* surface decomposition of SiH3N(CH3)2* to SiH2N(CH3)2* + H* on the Si termination of TiSi2(111) in the C54 phase: harmonic transition-state theory on RPBE//rev-vdW-DF2 log10 of the forward rate coefficient in s⁻¹ at 200 °C 13.0, log10 of the forward rate coefficient in s⁻¹ at 300 °C 13.0, log10 of the forward rate coefficient in s⁻¹ at 400 °C 13.0, base-10 logarithm of the per-site reverse rate constant in s⁻¹ at 300 °C and unit coverages 9.1, base-10 logarithm of the reactive sticking coefficient at 300 °C -5.3
* Al(CH2CHCH2)(CH3)* fragmentation step giving Al(CH2CHCH2)* + CH3* on a CoAl(110) slab with an Al/Co mixed termination: harmonic transition-state theory on r2SCAN+rVV10//rev-vdW-DF2 (remark: the same calculation in rev-vdW-DF2 missed its lab check on barriers; the slab's lower magnetic state isn't used) log10 of the forward rate coefficient in s⁻¹ at 200 °C 4.2, log10 of the forward rate coefficient in s⁻¹ at 300 °C 5.4, log10 of the forward rate coefficient in s⁻¹ at 400 °C 6.2, base-10 logarithm of the per-site reverse rate constant in s⁻¹ at 300 °C and unit coverages 5.7
* surface reaction CH3CH(CH3)NCH* + O* ⟶ CH3CH(CH3)NC* + OH* on the Ni(111) slab: harmonic transition-state theory on r2SCAN+rVV10//rev-vdW-DF2 (remark: the same calculation in rev-vdW-DF2 missed its lab check on barriers) log₁₀(k_1/s⁻¹), forward step, per site with θ = 1 for each adsorbed reactant, T = 200 °C 1.2, log₁₀(k_1/s⁻¹), forward step, per site with θ = 1 for each adsorbed reactant, T = 300 °C 3.4, log₁₀(k_1/s⁻¹), forward step, per site with θ = 1 for each adsorbed reactant, T = 400 °C 5.0, base-10 logarithm of the per-site reverse rate constant in s⁻¹ at 300 °C and unit coverages 2.0
* reaction Mo((CH3)3CN)2Cl2* + Al* → Mo((CH3)3CN)2Cl* + AlCl* on Mo(110): harmonic transition-state theory on optB88-vdW//rev-vdW-DF2 (remark: the same calculation in rev-vdW-DF2 missed its lab check on barriers; the barrier may be far too high, as the path may not begin at the reactant's lowest pose; an earlier saddle may be higher) log₁₀(k_1/s⁻¹), forward step, per site with θ = 1 for each adsorbed reactant, T = 200 °C 6.0, log₁₀(k_1/s⁻¹), forward step, per site with θ = 1 for each adsorbed reactant, T = 300 °C 7.2, log₁₀(k_1/s⁻¹), forward step, per site with θ = 1 for each adsorbed reactant, T = 400 °C 8.0, base-10 logarithm of the per-site reverse rate constant in s⁻¹ at 300 °C and unit coverages 7.9
* surface reaction CH3CO* + O* ⟶ CH2CO* + OH* on the Ru(10-15) slab: harmonic transition-state theory on optB88-vdW//rev-vdW-DF2 (remark: the same calculation in rev-vdW-DF2 missed its lab check on barriers) log₁₀(k_1/s⁻¹), forward step, per site with θ = 1 for each adsorbed reactant, T = 200 °C 0.2, log₁₀(k_1/s⁻¹), forward step, per site with θ = 1 for each adsorbed reactant, T = 300 °C 2.3, log₁₀(k_1/s⁻¹), forward step, per site with θ = 1 for each adsorbed reactant, T = 400 °C 3.7, base-10 logarithm of the per-site reverse rate constant in s⁻¹ at 300 °C and unit coverages 4.0
* Si2H6_ads + F_ads → SiH3SiH2_ads + HF_ads over MnP-type RhSi(011) with Si termination (cell axes b < a < c): harmonic transition-state theory on rev-vdW-DF2 (remark: this method missed its lab check on barriers; the barrier may be far too high, as the path may not begin at the reactant's lowest pose; probably too high; only an estimate, as no saddle converged) log₁₀(k_1/s⁻¹), forward step, per site with θ = 1 for each adsorbed reactant, T = 200 °C 3.7, log₁₀(k_1/s⁻¹), forward step, per site with θ = 1 for each adsorbed reactant, T = 300 °C 5.8, log₁₀(k_1/s⁻¹), forward step, per site with θ = 1 for each adsorbed reactant, T = 400 °C 7.3
* TaNBr4(a) + H(a) → TaNBr3(a) + HBr(a) on an ε-TaN(10-11) slab terminated by N atoms: harmonic transition-state theory on rev-vdW-DF2 (remark: this method missed its lab check on barriers; close to its periodic image, so may depend on the cell's size; the barrier may be far too high, as the path may not begin at the reactant's lowest pose; only an estimate, as no saddle converged) log₁₀(k_1/s⁻¹), forward step, per site with θ = 1 for each adsorbed reactant, T = 200 °C -22.9, log₁₀(k_1/s⁻¹), forward step, per site with θ = 1 for each adsorbed reactant, T = 300 °C -16.7, log₁₀(k_1/s⁻¹), forward step, per site with θ = 1 for each adsorbed reactant, T = 400 °C -12.3, base-10 logarithm of the per-site reverse rate constant in s⁻¹ at 300 °C and unit coverages -5.4
* MoOCl4* dissociation to MoOCl3* + Cl* over Si-precovered, Si-terminated tetragonal MoSi2(112) (16.9 adatoms/nm²), 1.24 nm² cell: harmonic transition-state theory on RPBE//rev-vdW-DF2 (remark: the surface itself rearranges; the layer rearranges into a lower form than its reference; the layer has a lower arrangement that the search missed; the saddle has no imaginary mode on a rigid slab; counts from the reactant's rearranged layer; the saddle is mainly another motion than the bond's breaking; may be too fast, as any rise to the separated fragments isn't counted) log10 of the forward rate coefficient in s⁻¹ at 200 °C 11.1, log10 of the forward rate coefficient in s⁻¹ at 300 °C 11.4, log10 of the forward rate coefficient in s⁻¹ at 400 °C 11.6
* reaction Rh(acac)(cod)* → Rh(cyclo[CCH2CH2CHCHCH2CH2CH])(acac)* + H* on Rh(211), acac: acetylacetonate, cod: 1,5-cyclooctadiene: harmonic transition-state theory on r2SCAN+rVV10//rev-vdW-DF2 (remark: the same calculation in rev-vdW-DF2 missed its lab check on barriers; the slab's lower magnetic state isn't used) log10 of the forward rate coefficient in s⁻¹ at 200 °C 12.4, log10 of the forward rate coefficient in s⁻¹ at 300 °C 12.6, log10 of the forward rate coefficient in s⁻¹ at 400 °C 12.7, base-10 logarithm of the per-site reverse rate constant in s⁻¹ at 300 °C and unit coverages 0.4, base-10 logarithm of the reactive sticking coefficient at 300 °C 0.0
* CH2CN_ads → CHCN_ads + H_ads on silicon-terminated NiSi2(111): harmonic transition-state theory on optB88-vdW//rev-vdW-DF2 (remark: the same calculation in rev-vdW-DF2 missed its lab check on barriers) log10 of the forward rate coefficient in s⁻¹ at 200 °C 1.2, log10 of the forward rate coefficient in s⁻¹ at 300 °C 3.2, log10 of the forward rate coefficient in s⁻¹ at 400 °C 4.6, base-10 logarithm of the per-site reverse rate constant in s⁻¹ at 300 °C and unit coverages 4.9
* splitting of chemisorbed AlH3Cl into adsorbed AlH2Cl and a hydrogen adatom on Al-terminated θ-CuAl2(001): harmonic transition-state theory on rev-vdW-DF2 (remark: this method missed its lab check on barriers) log10 of the forward rate coefficient in s⁻¹ at 200 °C 8.3, log10 of the forward rate coefficient in s⁻¹ at 300 °C 9.3, log10 of the forward rate coefficient in s⁻¹ at 400 °C 10.0, base-10 logarithm of the per-site reverse rate constant in s⁻¹ at 300 °C and unit coverages 10.7
* elementary step Al(Me-amd)(CH3)* → Al(CH3)* + Me-amd* on the Al/Ir-terminated IrAl (110) facet, Me-amd: N,N'-dimethylacetamidinate: harmonic transition-state theory on RPBE//rev-vdW-DF2 (remark: the saddle has no imaginary mode on a rigid slab) log10 of the forward rate coefficient in s⁻¹ at 200 °C 6.5, log10 of the forward rate coefficient in s⁻¹ at 300 °C 7.3, log10 of the forward rate coefficient in s⁻¹ at 400 °C 7.9, base-10 logarithm of the per-site reverse rate constant in s⁻¹ at 300 °C and unit coverages 7.8
* reaction CH3OH* → CH3* + OH* on Ir(111) precovered with 1.9 (EtCp) per nm², 1.61 nm² cell: harmonic transition-state theory on RPBE//rev-vdW-DF2 (remark: the reactant is unbound in this method, so this means little) log10 of the forward rate coefficient in s⁻¹ at 200 °C -12.0, log10 of the forward rate coefficient in s⁻¹ at 300 °C -7.8, log10 of the forward rate coefficient in s⁻¹ at 400 °C -4.8
* SiHI* -> SiH* + I* on IrSi(011) with Si termination, in the b < a < c setting: harmonic transition-state theory on RPBE//rev-vdW-DF2 log10 of the forward rate coefficient in s⁻¹ at 200 °C 8.7, log10 of the forward rate coefficient in s⁻¹ at 300 °C 9.4, log10 of the forward rate coefficient in s⁻¹ at 400 °C 9.9, base-10 logarithm of the per-site reverse rate constant in s⁻¹ at 300 °C and unit coverages 8.4
* AlH3I_ads → AlH2I_ads + H_ads on aluminum-terminated Al3Ta(110): harmonic transition-state theory on r2SCAN+rVV10//rev-vdW-DF2 (remark: the same calculation in rev-vdW-DF2 missed its lab check on barriers) log10 of the forward rate coefficient in s⁻¹ at 200 °C 10.8, log10 of the forward rate coefficient in s⁻¹ at 300 °C 11.2, log10 of the forward rate coefficient in s⁻¹ at 400 °C 11.5, base-10 logarithm of the per-site reverse rate constant in s⁻¹ at 300 °C and unit coverages 12.6
* surface reaction Si3H8_ads → SiH3SiH2SiH2_ads + H_ads on NiSi(010) terminated by both Ni and Si atoms (axis convention b < a < c): harmonic transition-state theory on optB88-vdW//rev-vdW-DF2 (remark: the same calculation in rev-vdW-DF2 missed its lab check on barriers; an adsorbate has partly split; the barrier may be too low, as DFT didn't follow the whole path) log10 of the forward rate coefficient in s⁻¹ at 200 °C 11.0, log10 of the forward rate coefficient in s⁻¹ at 300 °C 11.4, log10 of the forward rate coefficient in s⁻¹ at 400 °C 11.8
* the reaction SiF2N(CH3)2* → SiFN(CH3)2* + F* on Si-terminated Mo3Si(110): harmonic transition-state theory on r2SCAN+rVV10//rev-vdW-DF2 (remark: the same calculation in rev-vdW-DF2 missed its lab check on barriers) log10 of the forward rate coefficient in s⁻¹ at 200 °C 3.9, log10 of the forward rate coefficient in s⁻¹ at 300 °C 5.5, log10 of the forward rate coefficient in s⁻¹ at 400 °C 6.5, base-10 logarithm of the per-site reverse rate constant in s⁻¹ at 300 °C and unit coverages 9.7
* the reaction H2* + Cl* → HCl* + H* on Co/Si-terminated CoSi2(110): harmonic transition-state theory on rev-vdW-DF2 (remark: this method missed its lab check on barriers) log₁₀(k_1/s⁻¹), forward step, per site with θ = 1 for each adsorbed reactant, T = 200 °C 1.2, log₁₀(k_1/s⁻¹), forward step, per site with θ = 1 for each adsorbed reactant, T = 300 °C 3.2, log₁₀(k_1/s⁻¹), forward step, per site with θ = 1 for each adsorbed reactant, T = 400 °C 4.6, base-10 logarithm of the per-site reverse rate constant in s⁻¹ at 300 °C and unit coverages 10.4
* surface reaction H2O* + Cl* ⟶ HCl* + OH* on the W(110) slab: harmonic transition-state theory on optB88-vdW//rev-vdW-DF2 (remark: the same calculation in rev-vdW-DF2 missed its lab check on barriers) log₁₀(k_1/s⁻¹), forward step, per site with θ = 1 for each adsorbed reactant, T = 200 °C -0.2, log₁₀(k_1/s⁻¹), forward step, per site with θ = 1 for each adsorbed reactant, T = 300 °C 2.2, log₁₀(k_1/s⁻¹), forward step, per site with θ = 1 for each adsorbed reactant, T = 400 °C 3.9, base-10 logarithm of the per-site reverse rate constant in s⁻¹ at 300 °C and unit coverages 9.8
* CH3CHCHC_ads → CH2CHCHC_ads + H_ads on aluminum-terminated Al3Ti(110): harmonic transition-state theory on RPBE//rev-vdW-DF2 log10 of the forward rate coefficient in s⁻¹ at 200 °C 0.2, log10 of the forward rate coefficient in s⁻¹ at 300 °C 2.4, log10 of the forward rate coefficient in s⁻¹ at 400 °C 3.9, base-10 logarithm of the per-site reverse rate constant in s⁻¹ at 300 °C and unit coverages 6.4
* the reaction CH3C(CH)NH2* → CH3C(CH)NH* + H* on Al/Ni-terminated NiAl(110): harmonic transition-state theory on r2SCAN+rVV10//rev-vdW-DF2 (remark: the same calculation in rev-vdW-DF2 missed its lab check on barriers) log10 of the forward rate coefficient in s⁻¹ at 200 °C 8.5, log10 of the forward rate coefficient in s⁻¹ at 300 °C 9.4, log10 of the forward rate coefficient in s⁻¹ at 400 °C 10.1, base-10 logarithm of the per-site reverse rate constant in s⁻¹ at 300 °C and unit coverages 4.0
* surface reaction CH3N(CH)CHCN(CH2)CH3* + O* ⟶ CH3N(C)CHCN(CH2)CH3* + OH* on the Co(0001) slab: harmonic transition-state theory on rev-vdW-DF2 (remark: this method missed its lab check on barriers; close to its periodic image, so may depend on the cell's size) log₁₀(k_1/s⁻¹), forward step, per site with θ = 1 for each adsorbed reactant, T = 200 °C 1.0, log₁₀(k_1/s⁻¹), forward step, per site with θ = 1 for each adsorbed reactant, T = 300 °C 3.2, log₁₀(k_1/s⁻¹), forward step, per site with θ = 1 for each adsorbed reactant, T = 400 °C 4.7, base-10 logarithm of the per-site reverse rate constant in s⁻¹ at 300 °C and unit coverages 2.5
* reaction AlH(CH3)2Br* + ScBr2* → AlH(CH3)Br* + Sc(CH3)Br2* on the Al/Sc-terminated Al3Sc(111) surface: harmonic transition-state theory on rev-vdW-DF2 (remark: this method missed its lab check on barriers; the saddle is only one stage's, and another may be higher; DFT didn't follow the whole path) log₁₀(k_1/s⁻¹), forward step, per site with θ = 1 for each adsorbed reactant, T = 200 °C 5.4, log₁₀(k_1/s⁻¹), forward step, per site with θ = 1 for each adsorbed reactant, T = 300 °C 6.6, log₁₀(k_1/s⁻¹), forward step, per site with θ = 1 for each adsorbed reactant, T = 400 °C 7.5, base-10 logarithm of the per-site reverse rate constant in s⁻¹ at 300 °C and unit coverages 5.2
* CH2OH* dissociation to CHOH* and H* on the Mo/N termination of β-Mo2N(001): harmonic transition-state theory on RPBE//rev-vdW-DF2 (remark: the program warned about an electronic state) log10 of the forward rate coefficient in s⁻¹ at 200 °C 5.0, log10 of the forward rate coefficient in s⁻¹ at 300 °C 6.4, log10 of the forward rate coefficient in s⁻¹ at 400 °C 7.4, base-10 logarithm of the per-site reverse rate constant in s⁻¹ at 300 °C and unit coverages 7.3
* the reaction NO* → N* + O* on Co/Si-terminated CoSi(100): harmonic transition-state theory on rev-vdW-DF2 (remark: this method missed its lab check on barriers) log10 of the forward rate coefficient in s⁻¹ at 200 °C 2.4, log10 of the forward rate coefficient in s⁻¹ at 300 °C 4.0, log10 of the forward rate coefficient in s⁻¹ at 400 °C 5.2, base-10 logarithm of the per-site reverse rate constant in s⁻¹ at 300 °C and unit coverages -6.9